a-La₂O₃/a-HfO₂ interface with a nearby oxygen vacancy, 2.3 Å into the amorphous HfO2 from interface 1, at a site bonded to 3 Hf; HSE06 hybrid DFT (remark: one site in one model; this method missed its lab check); energy of the vertical +1 → 0 charge transition level measured from the valence band edge of amorphous La₂O₃: 4.47 eV; structural relaxation energy after vertical charging, q = +1 to q = 0: 0.90 eV; energy of the vertical 0 → +1 charge transition level measured from the valence band edge of amorphous La₂O₃: 2.57 eV; structural relaxation energy after vertical charging, q = 0 to q = +1: 1.01 eV; mass-weighted structural difference between the equilibrium geometries in charge states +1 and 0: 4.6 amu^½ Å